At the r2SCAN meta-GGA level, Al3Co4Ge in #123 shows a mean density of states in a window of roughly ±0.2 eV centred on E_F of 0.338 states/eV per atom, a spin polarisation of the electronic states near the Fermi level of 55.65 % and a maximum spin magnetic moment on a single atom of 0.792 μB.

According to DFT (PBEsol), Cl2F2PbRb2 in #139 (at the lattice parameters of Cs2PbF2Cl2) has a calculated electronic band gap of 3.34 eV.

According to r2SCAN meta-GGA, CoCuGaSc in #216 (remark: doubtful: a missing or small moment may come from starting with too little spin, or none) has a bulk resistivity at room temperature of 33.5 μΩ-cm.

At the DFT (PBEsol) level, Sr2Au3Si in Pmm2 (remark: without LO-TO splitting) shows a top zone-centre optical mode of 311 1/cm.

At the r2SCAN meta-GGA level, Ag4AuSn in #5 shows a cell volume per atom of 18.2 Å³/atom.

According to HSE06 hybrid DFT, Ag2HgSiTe4 in #121 has a calculated electronic band gap of 0.67 eV.

At the r2SCAN meta-GGA level, Li2MgSb2Zn in #115 (remark: without LO-TO splitting) shows a top zone-centre optical mode of 355 1/cm.

At the DFT (PBEsol) level, Ca4ClIN2 in #166 (+1.2% isotropic strain within the (11-20) plane) shows a lowest optical phonon frequency at Γ (imaginary shown as negative) of 59.95 1/cm.